Calculated properties

We ran transition-state theory on RPBE with PBEsol's prefactor on a single Sn atom adsorbed at an A-type, square-microfaceted step of Hf(0001) (remark: the same calculation in r2SCAN+rVV10 missed its lab check on barriers; the slab's magnetism may be an artefact; the prefactor is assumed, and may be tenfold off) and found that its rate constant k(25 °C) per path for descent of the step by the exchange mechanism is 130000 s⁻¹, its rate constant k(100 °C) per path for descent of the step by the exchange mechanism is 3.5e+06 s⁻¹, its rate constant k(250 °C) per path for descent of the step by the exchange mechanism is 1.5e+08 s⁻¹ and its rate constant k(400 °C) per path for descent of the step by the exchange mechanism is 1.2e+09 s⁻¹.

When a slab model of the orthorhombic Pca21 ZrO2 (001) surface (free-standing, 6 cation layers) (polar axis c, with 1 × (O²⁻ added on the positive face and O²⁻ taken off on the negative face) per 27 Å² cell, faces named by its polarization as cut) is calculated with LDA on r²SCAN+rVV10 geometries (remark: not checked against measurements; the film left that phase as it relaxed, and what it became depends on the search), the difference in vacuum energy level, positively poled face minus negatively poled face is 0.00 eV.

We ran GGA-PBEsol on C diffusion along the Σ13 (320)[001] symmetric tilt grain boundary in fcc Cu (remark: the same calculation in r2SCAN missed its lab check) and found that its ΔE_sub of C relative to the most stable C state there is 0.10 eV and its energy of interstitial C above the most favourable C configuration there is 0.00 eV.

When a defect pair of Hf at the Si position and a F interstitial defect (Hf_Si–F_i) in α-quartz silica (net spin 0 μB at charge +1 and 1 μB at charge 0, in a metastable form at charge 0) is calculated with HSE (remark: it has rearranged away from the named sites; the same atoms are lower as another defect; from an extrapolated curve; such values missed their lab check), the lattice relaxation energy in charge state +1, starting from the relaxed structure of charge state 0 is 2.35 eV.

We ran HSE on an O vacancy near the interfaces of HfO2 over SiO2 on Si(001) (0.8 Å into the amorphous SiO2 from interface 3, the second interface of SiO2 with HfO2, at a site bonded to 2 Hf + 1 Si) (remark: one site in one model; this method missed its lab check) and found that its isotropic 177Hf hyperfine splitting constant of the atom bearing the most spin density, in the +1 charge state is 323.2 MHz.

When the elementary step AlH(CH3)2I(ads) + Cu(ads) → AlH(CH3)I(ads) + Cu(CH3)(ads) on η2-CuAl(001) (Al/Cu termination, axes b < c < a) is calculated with optB88-vdW//rev-vdW-DF2 (remark: this method puts whole depositions too far uphill), the ΔE_rxn (species adsorbed separately) is -0.42 eV.

We ran CCSD(T)//ωB97X-D3(BJ) on the gas-phase ion-pair formation e⁻ + HiPr-fmd → (CH3)2CHNHCHNC(CH3)2⁺ + H⁻ + e⁻ (parent molecule: N,N'-diisopropylformamidine) (remark: not checked against measurements) and found that its 0 K thermochemical threshold energy is 8.21 eV.

When Mn substituted on the Co sublattice at the Si-terminated CoSi2(111) ‖ N-terminated WC-type TaN(0001) coincidence interface (one solute atom per 0.86 nm², matched at 7:12 surface cells, rotated by 10.9°, TaN strained by -2.2% and -2.2%) is calculated with GGA-PBEsol (remark: not checked against measurements; an idealized interface, with no sites tried inside the TaN; a lower structure may exist; the clean interface may be only metastable; the solute relaxes over 1 Å off that site), the min E_seg vs. substitutional solute in bulk CoSi2 (E_seg < 0: segregation favored) is -1.50 eV.